Simulation summary

Calculations on BiSe2S3F (P1) with r2SCAN+D3(BJ) (remark: doubtful: the gap is so narrow that the bands may be inverted) yield a hole eff. mass (directional harmonic avg.) of 0.448 mₑ. With PBEsol, we obtain for gallium tantalate (GaTaO4) (Cmmm) a hole eff. mass (directional harmonic avg.) of 1.749 mₑ, a GH of 100.7 GPa, a Young's modulus (Voigt–Reuss–Hill average) of 259.8 GPa, a Poisson's ratio (Hill) of 0.290 and a longitudinal wave speed cL in a polycrystal of 6.540 km/s. With r2SCAN, we obtain for YGaO2S (P4mm) (remark: doubtful) a hole eff. mass (directional harmonic avg.) of 0.764 mₑ. Calculations on ZnNi5V4O16 (C2/m) with r2SCAN yield a hole eff. mass (directional harmonic avg.) of 1.778 mₑ, a highest Gamma-point phonon wavenumber of the calculated cell of 879.5 cm^-1, a maximum local spin moment of 1.643 Bohr magnetons and a Zn3V2O8–Ni3V2O8 mixing energy (Cmce endmembers as reference) of 1.023 meV per atom. With HSE06, we obtain for Cs2MgI2Cl2 (I4/mmm) (remark: doubtful) a hole eff. mass (directional harmonic avg.) of 1.089 mₑ. Calculations on MgAg2SiS4 (I-4) with r2SCAN+rVV10 yield a hole eff. mass (directional harmonic avg.) of 1.087 mₑ. With rev-vdW-DF2, we obtain for AgCuZnSiTe4 (I-4) a hole eff. mass (directional harmonic avg.) of 0.156 mₑ. With r2SCAN, we obtain for Cd2Zn2STe3 (P3m1) a hole eff. mass (directional harmonic avg.) of 0.266 mₑ. With r2SCAN, we obtain for YSbO4 (P21/c) a hole eff. mass (directional harmonic avg.) of 2.564 mₑ. With r2SCAN, we obtain for BeZn3S3Te (P3m1) a hole eff. mass (directional harmonic avg.) of 0.319 mₑ. Calculations on AgInGeO4 (I-4) with PBEsol (remark: doubtful) yield a hole eff. mass (directional harmonic avg.) of 3.158 mₑ. Calculations on K5CuO4 (C2/m) with r2SCAN+D3(BJ) (remark: doubtful) yield a hole eff. mass (directional harmonic avg.) of 3.414 mₑ.